Simulation summary

Within r²SCAN0, monoclinic GeMoO₄ (C2/m) is found to have a total magnetic moment per atom of 0.0 Bohr magnetons per atom. FeRh4Ga5 (P4/mmm) was studied in r²SCAN, where its modulus of rigidity (G) equals 76 GPa and its Young's modulus equals 200 GPa. Within r²SCAN+rVV10, trigonal Ge₂Te₃ (P3̄1m) is found to have a ρ_calc of 5.95 g/cm^3, a formation energy ΔE_cp relative to the most competing phases of 19 meV per atom, an atomization energy per atom of 3.16 eV/atom and an electronic density of states at the Fermi level N(E_F) of 0.39 per eV per atom. BaAl2H8 (P4/mnc) was studied in r²SCAN, where its computed VBM–CBM gap equals 2.8 eV. monoclinic NaP₄N₇ (C2/c) was studied in r²SCAN, where its ρ_calc equals 3.08 g/cm^3, its formation energy ΔE_cp relative to the most competing phases equals -33 meV per atom and its atomization energy per atom equals 4.62 eV/atom. Within r²SCAN, orthorhombic Th₂Al₃Si (Pmm2) is found to have a modulus of rigidity (G) of 58 GPa and a Young's modulus of 146 GPa. Within r²SCAN, rhombohedral CsAsF₆ (R3̄) is found to have a bulk modulus B_0 of 15 GPa. Sr2PdO3 (Immm) was studied in HSE06, where its computed VBM–CBM gap equals 2.0 eV.